{"compound": "Y6Al2O", "space_group": "Fm-3m, cubic", "method": "DFT-PBEsol", "bulk elastic modulus [GPa]": 68}
{"compound": "Mn2Co8Al3In3", "space_group": "Pm, monoclinic", "method": "SevenNet-0 (machine-learned potential)", "bulk elastic modulus [GPa]": 161}
{"compound": "TiTa3NbC4", "space_group": "Cm", "method": "PET-OMat-S (machine-learned potential)", "bulk elastic modulus [GPa]": 244}
{"compound": "BaY2S3", "space_group": "P-3m1", "method": "DFT-PBEsol", "bulk elastic modulus [GPa]": 80}